Crystal & Case & Theory & Remark & log10 of the forward rate constant in s⁻¹ at 250 °C \\
\hline
(110)-oriented W with a (2×1) superstructure of O in threefold hollows (one O per two surface W atoms) & reaction C4H9S* → C4H9* + S* at a full inhibitor layer of butanethiol (bound by BuSH → C4H9S* + ½ H2; 5.3 per nm²), 1.70 nm² cell & transition-state theory on optB88-vdW//r2SCAN+rVV10 & r2SCAN+rVV10 missed its lab check on layers' densities and losses; with estimated vibrations & 5.2 \\
bare cobalt(0001) & reaction C2H5O* → C2H5* + O* at a full inhibitor layer of ethanol (bound by EtOH → C2H5O* + ½ H2; 5.4 per nm²), 1.47 nm² cell & transition-state theory on rev-vdW-DF2//r2SCAN+rVV10 & r2SCAN+rVV10 missed its lab check on layers' densities and losses; with estimated vibrations & 1.3 \\
bare TiN(100) surface & reaction C4H10N* → C4H8 + NH2* at a full inhibitor layer of butylamine (bound by BuNH2 → C4H10N* + ½ H2; 5.6 per nm²), 1.78 nm² cell & transition-state theory on rev-vdW-DF2//r2SCAN+rVV10 & r2SCAN+rVV10 missed its lab check on layers' densities and losses; with estimated vibrations & -9.2 \\
amorphous HfO2 with 6.7 OH/nm² & reaction C4H11O3Si* + H* → C4H10 + H2O3Si* at a full inhibitor layer of butyltrihydroxysilane (bound by Si(nBu)(OH)3 + OH* → SiC4H11O3* + H2O; 4.2 per nm²), 1.19 nm² cell & transition-state theory on ωB97M-V//r2SCAN+rVV10 & r2SCAN+rVV10 missed its lab check on layers' densities and losses; a higher saddle may lie on the way; one patch of a glass that a learned potential made; other bonds change too; with estimated vibrations & -17.4 \\
OH-terminated disordered RuO2 layer on Ru(0001) at 3.8 OH/nm², modelling native ruthenium oxide & reaction C2H3O2* → C2H3O* + O* at a full inhibitor layer of acetic acid (bound by AcOH + OH* → C2H3O2* + H2O; 3.8 per nm²), 1.57 nm² cell & transition-state theory on rev-vdW-DF2//r2SCAN+rVV10 & r2SCAN+rVV10 missed its lab check on layers' densities and losses; a lower path may exist; its electronic state is in doubt; one patch of a glass that a learned potential made; with estimated vibrations & -4.8 \\
amorphous SiO2 with 4.1 OH per nm² & reaction C6H6O3P* + H* → C6H6 + HO3P* at a full inhibitor layer of phenylphosphonic acid (bound by PhPO3H2 + OH* → PC6H6O3* + H2O; 3.4 per nm²), 1.45 nm² cell & transition-state theory on optB88-vdW//r2SCAN+rVV10 & r2SCAN+rVV10 missed its lab check on layers' densities and losses; one patch of a glass that a learned potential made; other bonds change too; the slab has a lower form; with estimated vibrations & -15.6 \\
bare (001) face of TiSi2 in the C54 structure (Strukturbericht notation) & reaction C2H5O* → C2H4O + H* at a full inhibitor layer of ethanol (bound by EtOH → C2H5O* + H*; 5.1 per nm²), 1.57 nm² cell & transition-state theory on optB88-vdW//r2SCAN+rVV10 & r2SCAN+rVV10 missed its lab check on layers' densities and losses; a lower path may exist; the slab has a lower form; with estimated vibrations & -2.9 \\
bare Ru(0001) & reaction C8H18O3P* → C8H17* + HO3P* at a full inhibitor layer of octylphosphonic acid (bound by OctPO3H2 → PC8H18O3* + ½ H2; 5.7 per nm²), 1.57 nm² cell & transition-state theory on rev-vdW-DF2//r2SCAN+rVV10 & r2SCAN+rVV10 missed its lab check on layers' densities and losses; with estimated vibrations & -14.2 \\